Crystal	Space group	Method	Theoretical energy band gap [eV]
Ta$_2$RhAl$_3$	P6$_3$/mmc	HSEsol+SOC	0.00